Computed values

According to r²SCAN, cubic Ga27GeAs26 (space group F-43m) has a magnetic moment of 0.00 μB/atom.
At the r²SCAN+rVV10 level, tetragonal Y2AsSe (space group P4/mmm) shows a theoretical band gap of 0.00 eV.
At the r²SCAN+rVV10 level, hexagonal ReB2 (space group P63/mmc) shows a magnetic moment of 0.00 μB/atom.
According to HSE, cubic HfSi31 (space group I-43m) has a formation energy of 0.08 eV/atom.
At the r²SCAN level, orthorhombic Ca2Ir2Cd (space group Immm) shows a formation energy of -0.41 eV/atom.
According to r²SCAN, cubic Si31P (space group I-43m) has a volume of 20.0 Å³/atom.
According to r²SCAN, orthorhombic Lu2Ir2Al (space group Immm) has a volume of 19.1 Å³/atom.
According to r²SCAN, rhombohedral Sr2CuO2Br (space group R-3m) has a shear modulus of 20 GPa and a Young's modulus of 54 GPa.
At the r²SCAN+rVV10 level, antiperovskite Ba3SnO (space group Pm-3m) shows a magnetic moment of 0.00 μB/atom.
At the r²SCAN+rVV10 level, the (100) surface of W2OsB2 (space group Pnnm) shows a surface energy of 3.58 J/m2.
According to r²SCAN+rVV10, orthorhombic Mo2OsB2 (space group Pnnm) has a formation energy of -0.38 eV/atom.
At the r²SCAN level, cristobalite-like boron phosphate shows an elongation of the equilibrium shape of 1.18, a flatness of the equilibrium shape of 1, a share of the equilibrium shape on its main form of face of 59 %, a mean surface energy of the equilibrium shape of 0.87 J/m², a formation energy of a 5 nm particle of -2.404 eV per atom and a sphericity of the equilibrium shape of 0.90.
At the r²SCAN level, Mg26FeO27 (space group Fm-3m) shows a formation energy of -2.93 eV/atom.
According to r²SCAN+rVV10, BaAlGeH (space group P3m1) has a magnetic moment of 0.00 μB/atom.
According to PET-OMat, on slabs that it relaxed and DFT didn't, high-temperature monoclinic bismuth phosphate has a mean surface energy of the equilibrium shape, from slabs that a learned potential alone relaxed of 0.38 J/m², a share of the equilibrium shape on its main form of face, from slabs that a learned potential alone relaxed of 39 %, a flatness of the equilibrium shape, from slabs that a learned potential alone relaxed of 1.19, an elongation of the equilibrium shape, from slabs that a learned potential alone relaxed of 1.14 and a sphericity of the equilibrium shape, from slabs that a learned potential alone relaxed of 0.80.
According to r²SCAN+rVV10, a (100)-oriented surface of tetragonal Pa3Al (space group I4/mmm) has a surface energy of 1.99 J/m2.
At the r²SCAN+rVV10 level, the (110) surface of Y2SbTe (space group P4/mmm) shows a surface energy of 0.66 J/m2.
At the r²SCAN+rVV10 level, trigonal BaGaSiH (space group P3m1) shows a magnetic moment of 0.00 μB/atom.
According to r²SCAN, a (111)-oriented surface of tetragonal AcMg2Ga2 (space group P4/mmm) has a surface energy of 0.89 J/m2.
At the r²SCAN level, a (310)-oriented surface of cubic FeSi31 (space group I-43m) (treated as non-magnetic) (remark: may be polar) shows a surface energy of 1.54 J/m2.
According to r²SCAN+rVV10, a (331)-oriented surface of cubic Li2RhPb (space group F-43m) has a surface energy of 1.04 J/m2.
In experiments on CaS (Fm-3m), the band gap is 4.41 eV. According to HSE, rock-salt CaS (space group Fm-3m) has a theoretical band gap of 3.41 eV.
According to r²SCAN, a (10-11)-oriented surface of hexagonal ScAuGe (space group P6_3mc) has a surface energy of 1.37 J/m2.
According to r²SCAN, a (111)-oriented surface of cubic LiSc2Re (space group Fm-3m) has a surface energy of 1.31 J/m2.